Simulation summary

CoPtCu₁₀ [C2/m], at 1.5 GPa by DFT (r2SCAN) => calculated electronic band gap 0.00 eV
K6O2Se [P-31m] by hybrid DFT (HSE06) => frequency of the lowest Γ-point optical mode (negative values denote imaginary frequencies) 34.94 cm^-1
InGa₂Sb₃ [C222] by hybrid DFT (HSE06) => calculated electronic band gap 0.42 eV
Ba2PtGa [R3m] by DFT (PBEsol) => average volume per atom 36.6 Å³ per atom
InGaAl2P4 [P-42m], +0.8% uniaxial strain along [001] by DFT (r2SCAN) => calculated min. direct gap 1.863 eV
Al₅Ge [Cmmm] by MACE-MPA-0 (machine-learned potential) => bulk modulus K 74 GPa
TaAu [Cmme] by DFT (LDA) => average volume per atom 16.9 Å³ per atom
Nb2GaP [R-3m], on the lattice of Zr2GaP by DFT (r2SCAN) => electron-phonon resistivity at 300 K 90.6 μΩ·cm